First-principles data

## Ta2Na2S5O (space group I4/mmm, No. 139)
SevenNet-l3i5 (machine-learned potential) results
remark: doubtful: the cell and its end members may not have kept one structure
energy of mixing from NaTaO3 and NaTaS3 in the Pm-3m structure: 18.81 meV/atom